Crystal  Space group  System  Method  Remark  Result
calcite-type zinc carbonate  -  -  an optimally tuned hybrid with spin-orbit coupling  -  calculated E_gap 7.30 eV
Ag2Ga2SeS3  #5  -  r²SCAN  -  density ρ 4.94 g/cc; energy above the convex hull of competing phases 3 meV/atom; cohesive energy of the solid 3.45 eV per atom
Cs16SF15(100) surface  #225  -  r²SCAN  perhaps lowered by a distortion  surface energy per unit area 0.18 J/m^2
Sc2SiTe  R-3m  -  r2SCAN+rVV10  -  calculated E_gap 0.00 eV
LaIn3S6  #11  -  DD-r2SCANH with spin-orbit coupling  -  smallest vertical gap relative to the band gap Eg, both from DD-r2SCANH 0.04 eV
Tl3NbTe4  #217  -  r2SCANh  -  calculated E_gap 2.12 eV
Ba2SrWO6  #12  -  r2SCAN+rVV10  -  formation energy from the elements -3.06 eV per atom
wolframite-type manganese molybdate  -  neutral O vacancy (VO), O-rich limit  r²SCAN  -  formation enthalpy 4.71 eV
MgZn3O4  Cm  -  HSE  -  HSE06 Fermi surface complexity factor for electrons 1; HSE06 conduction-band effective mass in the light-mass direction 0.29 m₀; HSE06 electron effective mass along the heaviest direction 0.29 m₀; assured HSE06 conduction-band complexity factor 1; assured m*_DOS,e (HSE06) 0.28 m₀; smallest vertical energy difference, up to 5 eV, between the electron band and the next band near the conduction band edge in HSE06 4.40 eV
Ba4Pt  #10  -  r2SCAN+rVV10  -  density ρ 4.72 g/cc; energy above the convex hull of competing phases -7 meV/atom; cohesive energy of the solid 3.44 eV per atom; DOS(EF) 0.50 per eV per atom
BiMg2FeO6  #146  -  HSE  -  calculated direct gap Eg^dir 2.53 eV; calculated Eg^SOC 2.55 eV
Ho5BeS4  I4/m  -  r2SCAN+rVV10  -  incompressibility 93 GPa
LiNdGeO4  #60  -  r²SCAN  -  density ρ 5.80 g/cc; energy above the convex hull of competing phases -12 meV/atom
HfSi2O6  #72  -  G0W0@r2SCAN, before the exciton  -  calculated G₀W₀ quasiparticle gap (excitonic effects neglected) 8.24 eV
FeSnF6  #2  -  r2SCAN+U  -  total magnetic moment per atom 0.00 μ_B/atom
Zr4TaC4  #87  -  r²SCAN  -  modulus of rigidity (G) 128 GPa; Young's modulus E 318 GPa
ZrZn2Ga  #123  -  r²SCAN  -  formation energy from the elements -0.47 eV per atom
Ba8Sr2Au3IrO16  #25  -  r²SCAN  -  formation energy from the elements -2.13 eV per atom
Al4CO4 (aluminum tetraoxycarbide)  #36  -  HSE  -  calculated direct gap Eg^dir 5.31 eV
Ca2In2O5  #62  -  HSE06 with spin-orbit coupling where it matters, over all directions  -  conduction-band effective mass 0.38 m₀
Zn2HfO4  #12  interstitial Al (Al_i)  r2SCAN, against HSE06's band edges  -  depth of the defect's deepest level from the nearer band edge 1.06 eV
Zn2Si2SbAs3  #5  -  r²SCAN  -  density ρ 4.84 g/cc; energy above the convex hull of competing phases 32 meV/atom; cohesive energy of the solid 3.12 eV per atom
Sr2Pt3(0001) surface  #166  -  r²SCAN  -  work function 2.13 eV
HfNb2C3  #71  -  r²SCAN  -  incompressibility 291 GPa